Q: What does r2SCAN with HSE06's shift give for 30.7Al2O3-49.7CaO-19.6SiO2 glass (mol%) (remark: a learned potential made the glass)?
A: The theoretical optical band gap E_g from the Tauc plot is 5.75 eV and the refractive index n at λ = 633 nm is 1.680.

Task: estimate the r²SCAN result for Ge47Sb19Se34 glass (remark: a learned potential made the glass).
Answer: low-frequency dielectric constant 22.1

Q: What does r2SCAN with HSE06's shift give for 73.9Ga2O3-26.1ZrO2 glass (mol%) (remark: a learned potential made the glass)?
A: The theoretical optical band gap E_g from the Tauc plot is 3.88 eV and the refractive index n at λ = 633 nm is 1.912.

Task: estimate the r2SCAN+rVV10 result for amorphous Zr95Ta5 oxide (remark: a learned potential made the glass).
Answer: ρ 5.690 g/cc, elastic modulus (E) 132 GPa, average cation coordination number 6.56, average nearest-neighbor bond length 2.128 Å and formation energy -3.62 eV atom⁻¹

Q: What does r2SCAN with HSE06's shift give for Si0.62Al0.26Ca0.12O1.339N0.274 glass (remark: a learned potential made the glass)?
A: The theoretical optical band gap E_g from the Tauc plot is 5.81 eV and the refractive index n at λ = 633 nm is 1.638.

Q: What does r²SCAN give for amorphous Ni64W36 (remark: a learned potential made the glass)?
A: The ρ is 13.79 g/cc, the average atomic coordination is 12.3, the average nearest-neighbor bond length is 2.601 Å and the formation energy is 0.154 eV atom⁻¹.

Task: estimate the r²SCAN result for Ge37In20S30Te13 glass (remark: a learned potential made the glass).
Answer: low-frequency dielectric constant 28.7

Task: estimate the r2SCAN+rVV10 result for 47HfO2-42ZrO2-11TiO2 glass (mol%) (remark: a learned potential made the glass).
Answer: ρ 7.407 g/cc, elastic modulus (E) 146 GPa, average cation coordination number 6.50, average nearest-neighbor bond length 2.106 Å and formation energy -3.66 eV atom⁻¹

Q: What does r²SCAN give for Sb30In7Te63 glass (remark: a learned potential made the glass)?
A: The low-frequency dielectric constant is 39.5.

Task: estimate the r2SCAN with HSE06's shift result for 44.9Al2O3-30.4SiO2-24.6TiO2 glass (mol%) (remark: a learned potential made the glass).
Answer: theoretical optical band gap E_g from the Tauc plot 4.39 eV and refractive index n at λ = 633 nm 1.765

Q: What does r2SCAN+rVV10 give for 43.9In2O3-36GeO2-20.1ZrO2 glass (mol%) (remark: a learned potential made the glass)?
A: The ρ is 6.084 g/cc, the elastic modulus (E) is 100 GPa, the average cation coordination number is 5.48, the average nearest-neighbor bond length is 2.083 Å and the formation energy is -2.06 eV atom⁻¹.

Task: estimate the r2SCAN with HSE06's shift result for amorphous Si24Ag15Sb10Se51 (remark: a learned potential made the glass; this method failed a lab check: Tauc gap, between like materials).
Answer: theoretical optical band gap E_g from the Tauc plot 1.30 eV

Q: What does r2SCAN with HSE06's shift give for 62HfO2-25SiO2-13ZrO2 glass (mol%) (remark: a learned potential made the glass)?
A: The theoretical optical band gap E_g from the Tauc plot is 5.54 eV and the refractive index n at λ = 633 nm is 1.934.

Task: estimate the r2SCAN+rVV10 result for 77La2O3-23MgO glass (mol%) (remark: a learned potential made the glass).
Answer: ρ 6.073 g/cc, elastic modulus (E) 77.7 GPa, average cation coordination number 6.15, average nearest-neighbor bond length 2.416 Å and formation energy -3.54 eV atom⁻¹

Task: estimate the r²SCAN result for Ni67W27Mo6 glass (remark: a learned potential made the glass).
Answer: ρ 12.78 g/cc, average atomic coordination 12.2, average nearest-neighbor bond length 2.586 Å and formation energy 0.136 eV atom⁻¹

Task: estimate the r²SCAN result for 18.3Ta2O5-81.7TeO2 glass (mol%) (remark: a learned potential made the glass).
Answer: low-frequency dielectric constant 23.1

Q: What does r2SCAN+rVV10 give for amorphous Al77La23 oxide (remark: a learned potential made the glass)?
A: The ρ is 4.068 g/cc, the elastic modulus (E) is 117 GPa, the average cation coordination number is 5.02, the average nearest-neighbor bond length is 2.029 Å and the formation energy is -3.37 eV atom⁻¹.

Task: estimate the r2SCAN with HSE06's shift result for amorphous In20Ge17Se57Te6 (remark: a learned potential made the glass; this method failed a lab check: Tauc gap, between like materials).
Answer: theoretical optical band gap E_g from the Tauc plot 1.44 eV

Q: What does r2SCAN with HSE06's shift give for 35.2Ga2O3-21.1Al2O3-28.1ZnO-15.6SiO2 glass (mol%) (remark: a learned potential made the glass)?
A: The refractive index n at λ = 633 nm is 1.785.

Q: What does r2SCAN+rVV10 give for amorphous Si87Ca13 oxynitride with 53% N (remark: a learned potential made the glass)?
A: The ρ is 2.834 g/cc, the elastic modulus (E) is 152 GPa, the average cation coordination number is 4.31, the average nearest-neighbor bond length is 1.843 Å and the formation energy is -1.96 eV atom⁻¹.

Q: What does r2SCAN+rVV10 give for 68.4SiO2-13.2Na2O-10.5P2O5-7.9B2O3 glass (mol%) (remark: a learned potential made the glass)?
A: The ρ is 2.318 g/cc, the elastic modulus (E) is 48.3 GPa, the average cation coordination number is 4.15, the average nearest-neighbor bond length is 1.781 Å and the formation energy is -2.72 eV atom⁻¹.

Task: estimate the r2SCAN with HSE06's shift result for amorphous Ta66Hf28Si6 oxide (remark: a learned potential made the glass).
Answer: theoretical optical band gap E_g from the Tauc plot 4.86 eV and refractive index n at λ = 633 nm 2.025

Q: What does r2SCAN+rVV10 give for Ga13Sn11In9Se67 glass (remark: a learned potential made the glass)?
A: The ρ is 5.011 g/cc, the elastic modulus (E) is 26.0 GPa, the average nearest-neighbor bond length is 2.574 Å and the formation energy is -0.404 eV atom⁻¹.

Task: estimate the r2SCAN with HSE06's shift result for Sb29Ge23S24Se24 glass (remark: a learned potential made the glass).
Answer: refractive index n at λ = 1550 nm 3.470

Task: estimate the r2SCAN+rVV10 result for 66.7GeO2-33.3Ta2O5 glass (mol%) (remark: a learned potential made the glass).
Answer: ρ 5.813 g/cc, elastic modulus (E) 75.6 GPa, average cation coordination number 4.86, average nearest-neighbor bond length 1.867 Å and formation energy -2.41 eV atom⁻¹

Q: What does r2SCAN+rVV10 give for 62ZrO2-38SiO2 glass (mol%) (remark: a learned potential made the glass)?
A: The ρ is 4.275 g/cc, the elastic modulus (E) is 108 GPa, the average cation coordination number is 5.44, the average nearest-neighbor bond length is 1.994 Å and the formation energy is -3.36 eV atom⁻¹.

Q: What does r²SCAN give for 61.4ZrO2-13.6Ta2O5-25TiO2 glass (mol%) (remark: a learned potential made the glass)?
A: The low-frequency dielectric constant is 23.4.

Task: estimate the r2SCAN with HSE06's shift result for 57.6Y2O3-30.5ZrO2-11.9Ta2O5 glass (mol%) (remark: a learned potential made the glass).
Answer: theoretical optical band gap E_g from the Tauc plot 5.14 eV and refractive index n at λ = 633 nm 2.037

Q: What does r2SCAN with HSE06's shift give for Ge45Ga17Se26Te12 glass (remark: a learned potential made the glass; this method failed a lab check: Tauc gap, between like materials)?
A: The theoretical optical band gap E_g from the Tauc plot is 0.647 eV.

Q: What does r²SCAN give for 33.3Al2O3-49.3SrO-17.3SiO2 glass (mol%) (remark: a learned potential made the glass)?
A: The theoretical band gap E_g including band-tail states is 3.93 eV.

Task: estimate the r2SCAN with HSE06's shift result for Si0.5Ca0.32Y0.18O1.079N0.341 glass (remark: a learned potential made the glass).
Answer: theoretical optical band gap E_g from the Tauc plot 4.93 eV and refractive index n at λ = 633 nm 1.812

Q: What does r²SCAN give for Si0.72Al0.17B0.11O0.911N0.633 glass (remark: a learned potential made the glass)?
A: The low-frequency dielectric constant is 6.19.